r2SCAN+rVV10 predicts that the band of the symmetric B-H stretch of BH2 bonded to two Ge (one mode per cell) at the reacting site after the step BH3(g) + H* → BH2* + H2(g) (at a surface Ge atom next to Ge) on H-covered Si(001)-2×1 (2.4 nm² cell) (remark: not checked against measurements; this method's intensities are noisy on Si and Ge, and weak ones by twofold or more; the product may have lower forms) has an infrared intensity (per cell, field normal to the surface) of 22 km/mol. GGA-PBEsol gives the band of the Si-O stretch of OH bonded to Si (mixed with the motion of the slab's own bonds; the lower in wavenumber of 2 such; one mode per cell) at the reacting site after the step O-H* + SiMe2(NMe2)2 → O-SiMe2(NMe2)* + HNMe2 on α-cristobalite SiO2(101) with a single-silanol density of 4.9 nm⁻² (1.6 nm² cell) (remark: not checked against measurements; the product may have lower forms; rough, from few k-points) an infrared intensity (per cell, summed over both in-plane directions) of 200 km/mol.